Simulation summary

HfLaGe3 (P63/mmc, #194), neutral He at an interstitial site (He_{i}), 30 atoms/cell / r2SCAN / greatest distance moved by any host atom 0.169 Å
SnZr3Te8 (P63mc, #186), neutral Zr self-interstitial (Zr_{i}), 24 atoms/cell / PBEsol / greatest distance moved by any host atom 0.712 Å
Al2GaN2As (P1, #1), neutral Cu at an interstitial site (Cu_{i}), 24 atoms/cell / r2SCAN / greatest distance moved by any host atom 0.910 Å
Y6RhIn2 (P-62m), neutral In interstitial, 27-atom cell / r2SCAN / greatest distance moved by any host atom 1.301 Å
Ca5SbP2 (I4/mcm, #140), neutral Ca self-interstitial (Ca_{i}), 32 atoms/cell / r2SCAN / greatest distance moved by any host atom 0.865 Å
PtRuBaO6 (P312, #149), neutral Cu at an interstitial site (Cu_{i}), 27 atoms/cell / r2SCAN / greatest distance moved by any host atom 0.314 Å
Fe2CdO4 (I41/amd, #141), neutral O self-interstitial (O_{i}), 28 atoms/cell / r2SCAN / greatest distance moved by any host atom 0.836 Å
Zr3HfSe8 (R-3m, #166), neutral Li at an interstitial site (Li_{i}), 24 atoms/cell / r2SCAN+D3(BJ) / greatest distance moved by any host atom 0.047 Å
CuNiSr2As2 (P-6m2, #187), neutral C at an interstitial site (C_{i}), 24 atoms/cell / r2SCAN / greatest distance moved by any host atom 0.733 Å
PdCs2H4 (P42/mnm, #136), neutral H self-interstitial (H_{i}), 28 atoms/cell / HSE06 / greatest distance moved by any host atom 0.054 Å
AuMgBa (P-6m2, #187), neutral C at an interstitial site (C_{i}), 24 atoms/cell / r2SCAN / greatest distance moved by any host atom 0.286 Å
Sn4Ge11Si (P3m1), neutral Ge vacancy (site 9 of 11), 48-atom cell / r2SCAN / greatest distance moved by any host atom 2.043 Å